DFT results

Formula, Symmetry, Method, Colour parameter L*, CIELAB a*, CIELAB yellow-blue coordinate b*, C*_ab
Sr2Pd5Sb2, P4/mmm, DFT-r2SCAN, 73, -3, -3, 4
Nb2W2Mo3, C2/m, DFT-r2SCAN, 80, 2, 0.00, 2
Hf4Ni3Pd, Pmm2, DFT-r2SCAN, 77, 0.00, 3, 3
In2Sn7, P-31m, DFT-r2SCAN, 94, -1, 0.00, 1
Sr2AgSn5, I4mm, DFT-r2SCAN, 84, -1, 0.00, 1
SrAgGa, C2/m, DFT-r2SCAN, 82, -1, 6, 6
Ca5Mg, P4/mmm, DFT-r2SCAN, 88, -1, 12, 12
LaScAg2, P4/mmm, DFT-r2SCAN, 76, 3, -1, 3